Simulation summary

Compound	Symmetry	System	Method	Remark	ω_max(Γ) [cm⁻¹]
HfAuCu4	No. 216	-	WC	without LO-TO splitting	362
B5N2P2As	No. 119	-	DFT-r2SCAN	without LO-TO splitting	941
MoNi2	No. 191	-	WC	without LO-TO splitting	335
CoRu7	Fm-3m	-	DFT-PBEsol	without LO-TO splitting	220
CdZn3S3Te	No. 156	-	DFT-HSE06	without LO-TO splitting	332
Lu3FeSb	No. 221	-	DFT (LDA)	without LO-TO splitting	191
HfZrTiS6	No. 8	+1.2% uniaxial strain along [010]	PET-OMAD-S+D3(BJ) (machine-learned potential)	without LO-TO splitting	352
La4O	Pm-3m	-	PET-OMat-S (machine-learned potential)	without LO-TO splitting	254
CuPSe	No. 62	-	PET-OMAD-S (machine-learned potential)	without LO-TO splitting	420
BaAuGe	No. 187	-	PET-OMat-S (machine-learned potential)	without LO-TO splitting	166
MgCd4O5	No. 87	+1% biaxial strain in the (100) plane	SevenNet-0 (machine-learned potential)	without LO-TO splitting	411
Ga2Al2PAs3	No. 160	on the lattice of In2Al2PAs3	SevenNet-0 (machine-learned potential)	without LO-TO splitting	306
In5As4Sb	Imm2	-	PET-OMAD-S (machine-learned potential)	without LO-TO splitting	217
Cu2GaBS4	No. 82	-	DFT-r2SCAN	without LO-TO splitting	599
Cd2HgZnSe4	Cm	-	PET-OMat-S (machine-learned potential)	without LO-TO splitting	192
Cd5S2Se2Te	No. 160	-	DFT-PBEsol	without LO-TO splitting	282